compound; space group; case; theory; calculated smallest valence-to-conduction band gap at the same k-point [eV]
BeHg4Se5; I-4; biaxially strained by +1.6% in the (100) plane; hybrid DFT (HSE06); 0.479